Simulation summary

At the HSE06 level, Tl4Cr2F2I5Cl (No. 12) (remark: doubtful: it includes the strain energy of another functional's geometry) shows an energy of mixing from Tl2CrFCl3 and Tl2CrFI3 in the Immm structure of 3.591 meV/atom. At the optB88-vdW level, a (110) film of MgYAuCu (about 7 Å thick, with Pd for the outermost Au) (remark: doubtful) shows a density of states within about 0.2 eV of the Fermi level of 0.660 states/eV per atom. At the r2SCAN level, a (0 1 0)-oriented surface of HgSbTeI (No. 8) (6.4 Å thick film) shows a surface energy of 0.4 J/m2. At the PBEsol level, La5GaAl2 (No. 140) shows a density of states within about 0.4 eV of the Fermi level of 1.081 states/eV per atom. At the HSE06 level, a (11-20)-oriented surface of InGaAlAs3 (No. 156) (8.2 Å thick film) shows a calculated band gap of 1.8 eV. At the r2SCAN level, a neutral H interstitial in Y8CTe3S3 (R-3m) (30-atom cell, from the pure elements) shows a formation energy of -0.7 eV. At the GW (G0W0@r2SCAN) level, a (0 1 0)-oriented surface of PbSnSTe (No. 11) (8.6 Å thick film) shows a calculated band gap of 1.8 eV. According to mBJ, B incorporated on the N sublattice in SiN2 (No. 205) (1 out of 16) has a net spin moment of the cell of 2 μB and a largest spin moment on one atom of 0.568 μB. According to r2SCAN, B2AsP (Pmc21) has a calculated band gap of 1.0 eV. At the MS0 level, the (110) surface of BaAg2Sb2 (P4/nmm) (4.8 Å film) shows a work function of 3.8 eV. According to r2SCAN-L, Br incorporated on the As sublattice (6-fold site) in WAs2 (No. 12) (1 out of 24) has a density of states within about 0.4 eV of the Fermi level of 0.462 states/eV per atom. At the r2SCAN level, a (3 1 1)-oriented surface of L12 Pd3Sn (No. 221) (7.2 Å thick film) shows a surface energy of 1.5 J/m2. At the HSE06 level, a (1 0 0)-oriented surface of YFe2GeP (No. 107) (3.9 Å thick film) shows a magnetic moment of 1.0 μB/atom. According to r2SCAN, a neutral P vacancy (site 1 of 2) in Cu3P2O8 (R3) (26-atom cell) (remark: not the ground state) has a net spin moment of the cell of 7 μB and a largest spin moment on one atom of 0.741 μB. At the PBEsol level, a (110) film of Sc3GaO (about 13 Å thick (on the ordered crystal's own axes), with Bi for the outermost Sc) shows a density of states within about 0.2 eV of the Fermi level of 0.452 states/eV per atom. According to vdW-DF, a (0 0 1)-oriented surface of LaPd2Au (No. 51) (6.8 Å thick film) has a density of states within about 0.2 eV of the Fermi level of 0.562 states/eV per atom. At the r2SCAN level, Mo incorporated on the Nb sublattice in double perovskite Sr2AlNbO6 (1 out of 4) shows a substitution energy of 3.6 eV. At the optPBE-vdW level, MgAg3In3 (No. 148) shows a density of states within about 0.4 eV of the Fermi level of 0.270 states/eV per atom. At the rev-vdW-DF2 level, a (1 0 0)-oriented surface of SrMgGaGe2 (No. 119) (6.5 Å thick film) shows a work function of 4.0 eV. According to LDA, Tl6AsPO8 (P3) (remark: doubtful: it includes the strain energy of another functional's geometry) has an energy of mixing from Tl3PO4 and Tl3AsO4 in the P63 structure of -0.489 meV/atom. At the r2SCAN+rVV10 level, Ag incorporated on the Au sublattice in Y3AuZn2 (No. 164) (1 out of 6) shows a substitution energy of 1.2 eV. According to PET-MAD-S 1.6 (machine-learned potential), a (1 0 0)-oriented surface of InGaAl3P5 (No. 44) (5.9 Å thick film) has a surface energy of 1.0 J/m2. According to optB86b-vdW, a neutral vacant Zn site in CaAg2Zn2 (No. 139) (25 atoms per supercell) has a density of states within about 0.4 eV of the Fermi level of 0.456 states/eV per atom. According to HSE06, a thin film exposing the (110) face of InP (t ≈ 10 Å, outermost P atoms replaced with Sb) has an electron affinity of 3.8 eV. At the MGGAC level, a (1 0 0)-oriented surface of BaAu2SnSb (No. 119) (4.7 Å thick film) shows a density of states within about 0.2 eV of the Fermi level of 0.429 states/eV per atom. According to HSE06, Te incorporated on the Sb sublattice (site 4 of 5) in Al6AsSb5 (No. 8) (1 out of 30) (remark: doubtful: it includes the strain energy of another functional's geometry) has a substitution energy of 0.6 eV. At the HLE17 level, a neutral N vacancy (next to 4 Al) in GaAl2N3 (P31m) (36-atom cell) shows a net spin moment of the cell of 1 μB and a largest spin moment on one atom of 0.072 μB. At the LDA level, Y3Zn4Al7 (No. 12) shows a density of states within about 0.4 eV of the Fermi level of 0.370 states/eV per atom. According to r2SCAN+rVV10, a (1 0 0)-oriented surface of CaNiCN (No. 129) (10.3 Å thick film) has a density of states within about 0.2 eV of the Fermi level of 0.418 states/eV per atom. At the r2SCAN level, CePd2In8 (No. 12) shows a volume of 23 Å³/atom. At the PBEsol level, a (1 0 1)-oriented surface of Zr3Mn2Zn (No. 123) (12.1 Å thick film) shows a magnetic moment of 0.3 μB/atom. At the r2SCAN level, VPt12Pd3 (No. 123) shows a lattice constant a of 3.912 Å and a lattice constant c of 15.70 Å.